Computed values

K3CeNp2S6 (C2/m) / r2SCAN+rVV10 / energy of formation: -2.01 eV per atom